Calculated properties

1. tetragonal CdPb6Se7 [I4/mmm], -0.5% biaxial strain parallel to (110): PBEsol energy relative to the unstrained cell 0.635 meV/atom, mean in-plane stress, positive in tension -0.745 GPa
2. trigonal GeS (germanium monosulfide) [P3m1], -1% biaxial strain parallel to (0001): r2SCAN+rVV10 energy relative to the unstrained cell 1.614 meV/atom, mean in-plane stress, positive in tension -1.061 GPa
3. rhombohedral MoWO6 [R3m], +1% uniaxial strain parallel to [0001]: r2SCAN energy relative to the unstrained cell 0.649 meV/atom, uniaxial stress, positive in tension 1.481 GPa
4. tetragonal Mg3BN3 (magnesium boron nitride) [P4/mmm], +2% biaxial strain parallel to (001): PET-OMat-S (machine-learned potential) energy relative to the unstrained cell 6.302 meV/atom, mean in-plane stress, positive in tension 4.437 GPa
5. cubic Si4C3Ge [P-43m], -0.5% biaxial strain parallel to (001): PET-OMAD-S (machine-learned potential) energy relative to the unstrained cell 0.495 meV/atom, mean in-plane stress, positive in tension -1.305 GPa
6. V2Ta Laves phase [Fd-3m], -2% uniaxial strain parallel to [110]: PET-OMat-S (machine-learned potential) energy relative to the unstrained cell 1.988 meV/atom, uniaxial stress, positive in tension -2.165 GPa
7. WMo2Se2Te4 [P3m1], +2% biaxial strain in the (0001) plane, other dimensions held: rVV10 energy relative to the unstrained cell 9.667 meV/atom, mean in-plane stress, positive in tension 2.928 GPa
8. rhombohedral Zn2HgMgS4 [R3m], (0001) plane strained biaxially by +2.4%, remaining dimensions unchanged: PET-MAD-S 1.6+D3(BJ) (machine-learned potential) energy relative to the unstrained cell 10.98 meV/atom, mean in-plane stress, positive in tension 3.244 GPa
9. rock-salt AgCl [Fm-3m], -0.8% uniaxial strain along [111]: r2SCAN energy relative to the unstrained cell 0.069 meV/atom, uniaxial stress, positive in tension -0.128 GPa
10. cubic Ba4PoTe3 [Pm-3m], +0.8% biaxial strain parallel to (001): PBEsol energy relative to the unstrained cell 1.362 meV/atom, mean in-plane stress, positive in tension 0.628 GPa
11. tetragonal platinum monosulfide, under +2.25% shear between [001] and [100]: LDA energy relative to the unstrained cell 0.822 meV/atom, shear stress 0.645 GPa
12. trigonal selenium, (0001) plane strained biaxially by +4.5%, remaining dimensions unchanged: LDA (remark: doubtful: it relaxed to a cell whose proportions differ from the given one's by over 8%) energy relative to the unstrained cell 13.43 meV/atom, mean in-plane stress, positive in tension 2.113 GPa
13. tetragonal Pt8Mn [I4/mmm], under +6.75% shear between [100] and [001]: HSE06 (remark: doubtful) energy relative to the unstrained cell 26.69 meV/atom, shear stress 8.291 GPa
14. tetragonal Al3NAs2 [I-4m2], +4.5% biaxial strain parallel to (001): LDA energy relative to the unstrained cell 29.87 meV/atom, mean in-plane stress, positive in tension 6.133 GPa
15. YNi2B2C [I4/mmm], +1.2% biaxial strain in the (100) plane: CHGNet 0.3.0 (machine-learned potential) energy relative to the unstrained cell 1.086 meV/atom, mean in-plane stress, positive in tension 1.466 GPa
16. trigonal MoW3Se2Te6 [P3m1], +1.2% uniaxial strain parallel to [1-100]: r2SCAN+rVV10 energy relative to the unstrained cell 1.530 meV/atom, uniaxial stress, positive in tension 1.667 GPa
17. rhombohedral AlGaB2N4 [R3m], +1% biaxial strain parallel to (0001): r2SCAN energy relative to the unstrained cell 2.698 meV/atom, mean in-plane stress, positive in tension 5.532 GPa
18. D022 Pd3V [I4/mmm], under +4.5% shear between [100] and [001]: SevenNet-l3i5 (machine-learned potential) energy relative to the unstrained cell 7.755 meV/atom, shear stress 3.756 GPa
19. brownmillerite-type In2Sr2O5, +1.6% uniaxial strain parallel to [100]: r2SCAN energy relative to the unstrained cell 1.306 meV/atom, uniaxial stress, positive in tension 1.678 GPa
20. monoclinic Ca5SrO6 [C2/m], -1% biaxial strain parallel to (001): SevenNet-0 (machine-learned potential) energy relative to the unstrained cell 1.920 meV/atom, mean in-plane stress, positive in tension -2.110 GPa
21. beta-Ga2O3 [C2/m], -2% biaxial strain in the (001) plane: r2SCAN energy relative to the unstrained cell 9.199 meV/atom, mean in-plane stress, positive in tension -6.950 GPa
22. ilmenite-type cadmium metastannate, +0.75% uniaxial strain parallel to [11-20]: r2SCAN energy relative to the unstrained cell 0.407 meV/atom, uniaxial stress, positive in tension 1.345 GPa
23. cubic SnAgSb [F-43m], +2.25% [001] uniaxial strain, lateral dimensions fixed: vdW-DF2 energy relative to the unstrained cell 2.591 meV/atom, uniaxial stress, positive in tension 1.258 GPa
24. skippenite (Bi2Se2Te) [R-3m], +1.5% biaxial strain in the (0001) plane, other dimensions held: r2SCAN+D3(BJ) energy relative to the unstrained cell 4.293 meV/atom, mean in-plane stress, positive in tension 1.442 GPa
25. rhombohedral Al4P3As [R3m], -1.5% biaxial strain parallel to (0001): PET-OMat-S (machine-learned potential) energy relative to the unstrained cell 5.426 meV/atom, mean in-plane stress, positive in tension -2.749 GPa
26. L12 TaCo3 [Pm-3m], -0.75% biaxial strain in the (001) plane: EAM (force field) energy relative to the unstrained cell 1.030 meV/atom, mean in-plane stress, positive in tension -1.806 GPa
27. cubic cadmium selenide [F-43m], -1% biaxial strain parallel to (110): PBEsol energy relative to the unstrained cell 1.571 meV/atom, mean in-plane stress, positive in tension -0.761 GPa
28. CoAsO4 [C2/m], -2.4% biaxial strain in the (100) plane: rVV10 energy relative to the unstrained cell 18.45 meV/atom, mean in-plane stress, positive in tension -11.91 GPa
29. tetragonal GaInB2N4 [I-42m], +0.8% uniaxial strain parallel to [001]: r2SCAN energy relative to the unstrained cell 0.616 meV/atom, uniaxial stress, positive in tension 2.875 GPa
30. rhombohedral RaNa4P2 [R-3m], -3% uniaxial strain parallel to [1-100]: r2SCAN+D3(BJ)+SOC energy relative to the unstrained cell 4.836 meV/atom, uniaxial stress, positive in tension -2.070 GPa
31. wurtzite zinc telluride, under +3.6% shear between [11-20] and [0001]: MS0 energy relative to the unstrained cell 1.303 meV/atom, shear stress 0.739 GPa
32. InP (indium(III) phosphide), (110) plane strained biaxially by -2.25%, remaining dimensions unchanged: PET-MAD-S 1.6 (machine-learned potential) energy relative to the unstrained cell 12.78 meV/atom, mean in-plane stress, positive in tension -3.730 GPa